Calculated properties

* gas-phase electron-impact dissociative ionization P(CF3) + e⁻ → P⁺ + CF3 + 2e⁻: r2SCAN-D4//ωB97X-D3(BJ) (remark: not checked against measurements) thermochemical threshold energy at 0 K 13.17 eV
* gas-phase ion-pair formation e⁻ + InMe(iPr) → InMe⁻ + iPr⁺ + e⁻: CCSD(T)//ωB97X-D3(BJ) (remark: not checked against measurements) thermochemical threshold energy at 0 K 7.97 eV